glassy Si4O5N2, reaction Si-N + HBr → Si-Br + H-N of one molecule with one Si-N bond, one site picked for a low product, d(Si–N) = 1.75 Å, CN(attacked Si) = 2 O + 2 N, CN(leaving N) = 3 Si, ∠Si–N–Si = 88° and 137° to this bond by rev-vdW-DF2 on r2SCAN+rVV10 geometries (remark: barely checked against measurements; a learned potential made the glass; probably about 0.2 eV too low, to judge by coupled cluster on molecules) -> transition-state energy (relative to the free gas and the empty glass) 0.57 eV, activation barrier (from the molecule's lowest state beside the bond) 0.77 eV
amorphous Y2Si2O7, reaction Si-O + NH3 → Si-NH2 + H-O of one molecule with one Si-O bond, at one 1.64 Å bond picked as typical, with the attacked Si bonded to 4 O, and the leaving O to 2 Si and 1 Y at angles of 101° and 121° to the bond by PBE0-D3(BJ) on r2SCAN+rVV10 geometries (remark: barely checked against measurements; a learned potential made the glass; other bonds change too; probably about 0.2 eV too low, to judge by coupled cluster on molecules; the search is unsure in glasses with a metal; the highest of 2 saddles; includes a lasting rearrangement of the glass) -> transition-state energy (relative to the free gas and the empty glass) 2.19 eV
amorphous ZnSnO3, reaction Sn-O + H2 → Sn-H + H-O of one molecule with one Sn-O bond, mean over 2 typical bonds by PBE0-D3(BJ) on r2SCAN+rVV10 geometries (remark: barely checked against measurements; a learned potential made the glass; probably about 0.2 eV too low, to judge by coupled cluster on molecules; the search is unsure in glasses with a metal; reducing the cations instead may be far more favourable; many such bonds gave no path; the molecule may have easier ways to react; at some sites the attacked bond doesn't fully break) -> transition-state energy (relative to the free gas and the empty glass) 1.84 eV
glassy Hf2Si2O5N2, reaction Hf-O + H2 → Hf-H + H-O of one molecule with one Hf-O bond, at one 2.11 Å bond picked for a low product, with the attacked Hf bonded to 4 O and 2 N, and the leaving O to 3 Hf at angles of 91° and 122° to the bond by rev-vdW-DF2 on r2SCAN+rVV10 geometries (remark: barely checked against measurements; a learned potential made the glass; probably about 0.2 eV too low, to judge by coupled cluster on molecules; the search is unsure in glasses with a metal) -> transition-state energy (relative to the free gas and the empty glass) 1.43 eV, activation barrier (from the molecule's lowest state beside the bond) 0.52 eV
glassy GeS2, reaction S-S + CH3OH → S-OCH3 + H-S of one molecule with one S-S bond, minimum over the sampled bonds of this type by r2SCAN+rVV10 (remark: barely checked against measurements; a learned potential made the glass; probably about 0.2 eV too low, to judge by coupled cluster on molecules; a higher saddle may lie on the way) -> transition-state energy (relative to the free gas and the empty glass) 2.11 eV
glassy HfSiO4, reaction Si-O + HCl → Si-Cl + H-O of one molecule with one Si-O bond, reaction at Si in 4-fold O coordination, cleaving a representative 1.65 Å bond to O that is linked to 1 Si and 2 Hf at 125° and 137° to the cleaved bond by PBE0-D3(BJ) on r2SCAN+rVV10 geometries (remark: barely checked against measurements; a learned potential made the glass; probably about 0.2 eV too low, to judge by coupled cluster on molecules; the search is unsure in glasses with a metal; the highest of 2 saddles; leaves out any barrier to the bond's final parting) -> transition-state energy (relative to the free gas and the empty glass) 2.66 eV, activation barrier (from the molecule's lowest state beside the bond) 1.70 eV
glassy La2Si2O7, reaction Si-O + HF → Si-F + H-O of one molecule with one Si-O bond, minimum over the sampled bonds of this type by r2SCAN on r2SCAN+rVV10 geometries (remark: barely checked against measurements; a learned potential made the glass; probably about 0.2 eV too low, to judge by coupled cluster on molecules; the search is unsure in glasses with a metal; the molecule may have easier ways to react; the attacked bond doesn't fully break) -> transition-state energy (relative to the free gas and the empty glass) -0.43 eV
Si(110) whose top-layer Si atoms each carry one H, etch step (*Si)(*SiH)2SiBr + Br(g) → (*SiH)2SiBr2 + *Si• (Br• breaking the Si-Si back bond), 1.25 nm² slab cell by HSE06-D3(BJ)//r2SCAN+rVV10 with a ωB97M-V cluster correction (remark: r2SCAN+rVV10 missed its lab check on barriers; a barrierless path may exist; a lower path may exist; semilocal DFT tends to lower or remove radicals' barriers; the etchant has already bound at the start; the saddle may be that of another motion; without the halogen atom's spin-orbit coupling) -> transition-state energy (relative to the separated reactants) 0.01 eV